{"compound": "hexagonal La₂O₃", "space_group": "P3̄m1, #164", "system": "F incorporated on the O sublattice neighboring Si incorporated on the La sublattice, charge +1, spin 1/2, on the O site with 6 La at a mean 2.73 Å, about C1 symmetry, nucleus: La with 7 O at 2.33 to 2.77 Å, 6.69 Å from the atom with the most spin", "method": "DD-PBE0 on HSE06 geometries", "remark": "this charge is never the stable one; the cell is far too small for this state", "Voronoi spin population of the atom [electrons]": 0.005}
{"compound": "product complex of the gas-phase ligand exchange WH2Cp2 + TiCl4 → WHCp2Cl + TiHCl3", "system": "2S+1 = 1", "method": "PBE0-D3(BJ)//ωB97X-D3(BJ)", "remark": "not checked against measurements", "298 K enthalpy referenced to the isolated reactants [kJ/mol]": 28.6}
{"compound": "amorphous InGa₃Zn₂O₈ with an amorphous HfO₂ overlayer", "system": "added Sn atom (bonded to 6 O at 1.92 to 2.28 Å; 2.3 Å into the amorphous InGa3Zn2O8 from the interface) at Sn on Ga's site with added H (charge +2; 2.3 Å into the amorphous InGa3Zn2O8 from the interface) in a stack", "method": "PBEsol ΔSCF on HSE06 geometries", "remark": "atoms' shifts narrowly missed their lab check; one small model of the interface; includes a wider rearrangement of the stack; atoms move off their sites", "Sn 3d5/2 BE vs. amorphous InGa₃Zn₂O₈ VBM (calibrated to one measured line) [eV]": 485.02}
{"compound": "the gas-phase ion-pair formation e⁻ + GaBr3(NCMe) → GaBr3⁻ + MeCN⁺ + e⁻", "system": "NCMe: acetonitrile", "method": "CCSD(T)//ωB97X-D3(BJ)", "remark": "not checked against measurements", "minimum energy thermochemically required for the reaction at 0 K [eV]": 11.00}
{"compound": "[As(C₂O₄)(OH)(H₂O)] = [As(C₂O₄)(OH)₂]⁻ + H⁺ in aqueous solution", "system": "ligand, in any protonation state: oxalate", "method": "PBE0-D3(BJ)/SMD//B3LYP-D4 with 12 explicit outer waters", "remark": "the same calculation in ωB97M-V/SMD missed its lab check; the method's mean absolute error on like measurements is 2.2 log units", "negative base-10 logarithm of the acid dissociation constant at 25 °C": -3.8}
{"compound": "cubic diamond (C)", "system": "W at a substitutional site, net charge +2, off-centre W in the optimised geometry", "method": "DFT (PBEsol)", "remark": "from a small supercell, whose images affect the defect strongly", "interatomic distance from W to each of its 3 nearest C among the neighbours of W and of its original site [Å]": 1.83, "spring constant for stretching between tungsten and each of the 3 closest carbon atoms adjacent to it or to its initial position [eV/Å²]": 40.3, "W–C distance (4th nearest C among the neighbors of W and of its original site) [Å]": 2.09, "longitudinal spring constant between tungsten and its 4th nearest carbon atom among the neighbors of its relaxed and initial positions [eV/Å²]": 11.8}
{"compound": "amorphous oxide with a metal composition of In:Ga:Zn = 5:1:3", "system": "O atom (bonded to 4 In; 3.19 Å from the defect) at an O vacancy (charge 0; the missing O was bonded to 2 In and 2 Zn; nearest metals Zn at 1.6 Å, Zn at 1.7 Å, In at 2.0 Å, In at 2.3 Å and Ga at 3.3 Å)", "method": "LAK on r2SCAN geometries", "remark": "such values missed their lab check; a learned potential made the glass; the structure isn't a minimum in HSE06", "nuclear quadrupole coupling constant C_Q of ¹⁷O [MHz]": 2.43}
{"compound": "wurtzite GaN", "space_group": "P63mc", "system": "In on Ga's site next to Zn on Ga's site, charge 0, spin 1/2, about Cs symmetry, nucleus: Ga with 4 N at 1.93 to 1.96 Å, 5.04 Å from the atom with the most spin, mean of 2 alike", "method": "HSE06 hybrid DFT", "CQ(⁶⁹Ga) [MHz]": -5.48, "asymmetry parameter η": 0.72, "Voronoi spin population of the atom [electrons]": 0.002, "spin-up minus spin-down s occupation in the atom's PAW sphere [electrons]": -0.001, "l = 1 component of the spin population in the atom's PAW sphere [electrons]": 0.002, "integrated d spin density inside the atomic PAW sphere [electrons]": 0.002}
{"compound": "rhombohedral Sb₂Te₃", "space_group": "R3̄m, #166", "system": "C incorporated on the Sb sublattice", "method": "HSE06 hybrid DFT", "remark": "an unsure finite-size correction; a charge may not be stable; this method missed its lab check on levels", "ZPL (h⁺ capture at q = -1) [eV]": 0.30, "luminescence band maximum for radiative capture of a hole by the defect with charge -1 [eV]": 0.20, "emission linewidth at 300 K for hole capture by the -1 charge state [eV]": 0.16}
{"compound": "interstitial Rh atom in a-SiOₓ (x = 1.75)", "system": "for q = 0, averaged over cells with only the lowest-energy site of each counted", "method": "DD-PBE0 on r2SCAN geometries", "remark": "not checked against measurements; the glass is a bond-switching model", "incorporation energy relative to an isolated Rh atom [eV]": -1.63}
{"compound": "α-AlF3(01-12) at its sixfold site", "system": "reaction Al* + 3 F* + 2 SiH4(g) → Al vacancy + AlH2F(g) + 2 SiH3F(g) at a top Al atom (originally bonded to 6 F), 1.92 nm² cell", "method": "r2SCAN+rVV10", "remark": "this method missed its lab check on which materials etch", "net reaction energy per atom removed [eV]": 6.91}
{"compound": "gaseous SbOBr2", "system": "name: dibromooxoantimony", "method": "binary-encounter-Bethe (BEB) theory on G0W0 levels//ωB97X-D3(BJ)", "remark": "not checked against measurements", "E(σ_max) for electron-impact ionization [eV]": 64}
{"compound": "rutile GeO₂ (P42/mnm) doped with Ce on 2.08% of the Ge sites (7.5×10²⁰ cm⁻³)", "system": "periodic array of neutral dopants, undoped r2SCAN lattice, site symmetry mmm, no SOC", "method": "r2SCAN meta-GGA", "remark": "not checked against measurements; another form is close in energy, and other methods may prefer it", "ΔE_VBM (doped minus undoped, host cores aligned) [eV]": 0.008, "remaining spectral weight at the top of the valence band [%]": 97, "VBM weight on Ce [%]": 0.0, "conduction-band shift ΔEc relative to the undoped crystal, aligned at the host cores [eV]": 0.136, "CBM spectral weight [%]": 93, "Ce-projected weight of the conduction-band edge [%]": 0.1}
{"compound": "elementary step RuF₅* → RuF₄* + F* on RuSi(110) (CsCl structure, Ru/Si termination) precovered with 14.4 Si nm⁻²", "system": "simulation cell of 0.97 nm² in the surface plane", "method": "RPBE//rev-vdW-DF2", "remark": "no saddle was found on the path; the clean surface's value is doubtful; further bonds break past the saddle", "ΔE_max of the proposed path (covered − clean surface, gas-phase reference) [eV]": -1.80}
{"compound": "4H-SiC", "system": "Cl incorporated on the C sublattice neighboring the F interstitial, 4H polytype, charge +1, spin 1/2, on the hexagonal site of C, about C1 symmetry, nucleus: Si with 3 C at 1.83 to 1.84 Å, 1 Cl at 2.55 Å and 1 Si at 2.63 Å, with the most spin", "method": "HSE06 hybrid DFT", "Voronoi spin population of the atom [electrons]": 0.310, "spin-up minus spin-down s occupation in the atom's PAW sphere [electrons]": 0.014, "l = 1 component of the spin population in the atom's PAW sphere [electrons]": 0.135, "integrated d spin density inside the atomic PAW sphere [electrons]": 0.010}
{"compound": "transformation of CH₃C(O)OOH plus SiH₂(OH)(SiH₃) into CH₃COOH plus SiH(OH)₂(SiH₃) under aqueous conditions", "system": "undissociated species, c = 1 mol/L, pure H2O as implicit solvent only", "method": "ωB97M-V/SMD//B3LYP-D4", "remark": "checked against only a few measurements", "ΔrG(25 °C) [kJ/mol]": -439.3, "electronic reaction energy ΔE [kJ/mol]": -448.3}